Computed values

[DFT (r2SCAN)] a Si dangling bond (backed by two Si and one O) with added H near the interface of HfO2/nitrided SiO2 on Si(001), 0.4 Å into the Si from interface 4, the lower (001) face of Si against SiO2 (remark: one site in one model; a lower structure may be missing; the same calculation in HSE06 missed its lab check): BE w.r.t. interstitial H at 6.5 Å into Si (BE > 0 if bound, EF = E_VBM of Si) = 2.34 eV, energy required to move the bound H to an interstitial site 6.5 Å into the Si when the Fermi level lies at mid-gap of Si = 2.72 eV, energy released on capture of an interstitial H atom from 6.5 Å inside the Si (EC − EF = 0 in Si) = 2.67 eV